Computed values

BaO<sub>8</sub>P<sub>2</sub>Zn<sub>2</sub> [P2<sub>1</sub>/c, #14] by DFT-r2SCAN → static dielectric constant ε<sub>0</sub> 7